{"compound": "anatase hafnium oxide", "method": "DFT (LDA)", "remark": "doubtful: it includes the strain energy of another functional's geometry", "energy relative to the fluorite phase [meV atom⁻¹]": 17.40}